Formula	Symmetry	Case	Theory	Result
4H-Ag	P63/mmc	-	mBEEF	N(E) within ~0.4 eV of EF 0.268 states/eV per atom
NiAs-type CoSb	-	Bi-for-Sb substitution (Bi_Sb), sublattice concentration 1/16	HSE06 hybrid DFT	N(E) within ~0.4 eV of EF 0.462 states/eV per atom
hexagonal CsRbLa2O4 (11-20)	#187	d_slab = 7.4 Å	r2SCAN meta-GGA	electron affinity 0.60 eV
rhombohedral Na2HfI6	#148	two-dimensional (2D) nanosheet, number of layers: 2	DFT-LDA	VBM depth below vacuum 6.70 eV